DFT results

Formula & Case & Method & Remark & Cu–N distance in the transition state, breaking bond [angstrom] & net Bader charge on the adsorbate in the activated complex [e] & Zero-point energy correction to the forward activation energy [eV] \\
\hline
reaction Cu(Me-amd)* → Cu* + Me-amd* on Al-terminated θ-CuAl2(001) precovered with 16.4 H per nm² & 1.46 nm² cell, Me-amd: N,N'-dimethylacetamidinate & rev-vdW-DF2 & the saddle has no imaginary mode on a rigid slab; the surface itself rearranges; the layer rearranges into a higher form than its reference, and a lower one may exist; the search may have missed a lower arrangement of the layer; may include a further rebuilding of the surface & 3.51 & -0.72 & -0.01 \\